* cubic CaLaCd$_{2}$ (Fm$\bar{3}$m): WC electronic DOS in a window of about ±0.4 eV centered on the Fermi energy 0.724 states/eV per atom
* tetragonal Co$_{4}$GaSe$_{8}$ (I$\bar{4}$m2), Te replacing Se (4-fold site), 1 in every 16 substituted: PBEsol electronic DOS in a window of about ±0.4 eV centered on the Fermi energy 0.566 states/eV per atom
* NbSi7C8 (P-4m2), Al substituting for Si (site 3 of 3), 1 in 14: r²SCAN+SOC electronic DOS in a window of about ±0.4 eV centered on the Fermi energy 0.213 states/eV per atom
* V10Ge7 (P-31m), Al substituting for Ge (6-fold site), 14.3% Al: HISS electronic DOS in a window of about ±0.4 eV centered on the Fermi energy 0.403 states/eV per atom
* monoclinic TaMo$_{3}$Se$_{8}$ (Pm), As replacing Se (site 7 of 8), dopant: As, 6.25%: rVV10 (remark: doubtful: the average over energy may be far from the value at the Fermi level itself, and can even change the other way) electronic DOS in a window of about ±0.4 eV centered on the Fermi energy 0.405 states/eV per atom
* trigonal EuMg$_{2}$Sb$_{2}$ (P$\bar{3}$m1): TM electronic DOS in a window of about ±0.4 eV centered on the Fermi energy 1.473 states/eV per atom, spin polarization around the Fermi energy 97.33 %, maximum local spin moment 6.509 μ_B
* cubic VNi$_{2}$Ga (Fm$\bar{3}$m), W replacing vanadium, 1 in every 8 substituted: r²SCAN+SOC electronic DOS in a window of about ±0.4 eV centered on the Fermi energy 0.827 states/eV per atom
* 2H-NbSe$_{2}$, N replacing Se, 1 in every 16 substituted: LDA (remark: doubtful: the cells may differ in a second way, such as a distortion that only some of them made, so their differences needn't come from the stated change) electronic DOS in a window of about ±0.4 eV centered on the Fermi energy 0.688 states/eV per atom
* Co3IrIn8 (P422): PBEsol electronic DOS in a window of about ±0.4 eV centered on the Fermi energy 0.704 states/eV per atom, mixing energy relative to IrIn$_{2}$ and CoIn$_{2}$ in the I4/mcm structure 3.702 meV per atom
* monoclinic Y$_{3}$Ni$_{8}$Ga (Cm), neutral Y vacancy (next to 3 Ga, 12 Ni and 1 Y), 36 atoms per supercell: r2SCAN electronic DOS in a window of about ±0.4 eV centered on the Fermi energy 0.770 states/eV per atom
* monoclinic La$_{2}$Sn$_{5}$ (P2/m), neutral Sn vacancy (site 2 of 6), 28 atoms per supercell: HISS electronic DOS in a window of about ±0.4 eV centered on the Fermi energy 0.426 states/eV per atom
* triclinic TlCr$_{3}$Se$_{5}$ (P$\bar{1}$), Ni replacing Cr (site 3 of 4), 1 in every 12 substituted: PBEsol (remark: doubtful) electronic DOS in a window of about ±0.4 eV centered on the Fermi energy 0.353 states/eV per atom, spin polarization around the Fermi energy 55.98 %, net spin magnetisation per cell 30.26 μ_B, maximum local spin moment 2.830 μ_B
* hexagonal Ta$_{2}$VMn$_{3}$ (P6$_{3}$/mmc): rSCAN (remark: doubtful) electronic DOS in a window of about ±0.4 eV centered on the Fermi energy 0.789 states/eV per atom, spin polarization around the Fermi energy 25.24 %, maximum local spin moment 2.180 μ_B
* pyrite-type PdSe$_{2}$, O replacing Se, 1 in every 16 substituted: PBEsol electronic DOS in a window of about ±0.4 eV centered on the Fermi energy 0.574 states/eV per atom
* β-LiSn (I41/amd), neutral Sn vacancy (site 2 of 2), 24-atom cell: PBEsol electronic DOS in a window of about ±0.4 eV centered on the Fermi energy 0.281 states/eV per atom
* rhombohedral Mg$_{2}$RuGa$_{3}$ (R$\bar{3}$m), neutral Mg vacancy, 24 atoms per supercell: TPSS electronic DOS in a window of about ±0.4 eV centered on the Fermi energy 0.413 states/eV per atom
* tetragonal Ta$_{2}$Si (I4/mcm), Ir replacing Si, 1 in every 8 substituted: BEEF-vdW electronic DOS in a window of about ±0.4 eV centered on the Fermi energy 0.604 states/eV per atom
* monoclinic Co$_{3}$NiGe$_{8}$ (C2), neutral Ge self-interstitial, 36 atoms per supercell: SOGGA electronic DOS in a window of about ±0.4 eV centered on the Fermi energy 0.352 states/eV per atom
* tetragonal Ba$_{4}$YO$_{5}$ (I4): WC electronic DOS in a window of about ±0.4 eV centered on the Fermi energy 0.219 states/eV per atom
* HfMoCN (P31m): v2-sregTM electronic DOS in a window of about ±0.4 eV centered on the Fermi energy 0.427 states/eV per atom
* HfLi3AuHg (P3m1): r2SCAN electronic DOS in a window of about ±0.4 eV centered on the Fermi energy 0.501 states/eV per atom, Γ-point frequency of the computational cell's topmost phonon branch 361.8 cm⁻¹
* monoclinic Sn$_{3}$Ge$_{4}$Si$_{5}$ (Cm): SCAN electronic DOS in a window of about ±0.4 eV centered on the Fermi energy 0.084 states/eV per atom
* trigonal Ti$_{2}$MoAl$_{8}$Ni (P3m1): optB88-vdW electronic DOS in a window of about ±0.4 eV centered on the Fermi energy 0.601 states/eV per atom
* trigonal Ti$_{8}$C$_{3}$P$_{2}$N$_{3}$ (P$\bar{3}$m1), As replacing P, dopant: As, 12.5%: PBEsol electronic DOS in a window of about ±0.4 eV centered on the Fermi energy 0.348 states/eV per atom
* rhombohedral Ti$_{6}$Ni$_{7}$ (R$\bar{3}$m), neutral Ni vacancy (6-fold site), 52 atoms per supercell: HSE12s electronic DOS in a window of about ±0.4 eV centered on the Fermi energy 0.773 states/eV per atom
* ReS2Se6W3 (Pm): EV93 electronic DOS in a window of about ±0.4 eV centered on the Fermi energy 0.207 states/eV per atom
* Zr3TaSe8 (R-3m): r²SCAN+rVV10 electronic DOS in a window of about ±0.4 eV centered on the Fermi energy 0.306 states/eV per atom
* trigonal Ga$_{2}$Al$_{6}$N$_{7}$P (P3m1), Mg replacing Al (site 6 of 6), 1 in every 18 substituted: r2SCAN electronic DOS in a window of about ±0.4 eV centered on the Fermi energy 0.021 states/eV per atom
* cubic HfTa (Pm$\bar{3}$m): LDA (VWN) electronic DOS in a window of about ±0.4 eV centered on the Fermi energy 1.692 states/eV per atom
* monoclinic Nb$_{2}$Pt$_{3}$S$_{2}$Se$_{8}$ (C2/m): r²SCAN+D3(BJ) electronic DOS in a window of about ±0.4 eV centered on the Fermi energy 0.333 states/eV per atom
* tetragonal AuCu$_{4}$Mg$_{4}$ (I4/mmm): HSE06 electronic DOS in a window of about ±0.4 eV centered on the Fermi energy 0.259 states/eV per atom
* orthorhombic Mg$_{5}$YPt (Cmcm): mBEEF electronic DOS in a window of about ±0.4 eV centered on the Fermi energy 0.464 states/eV per atom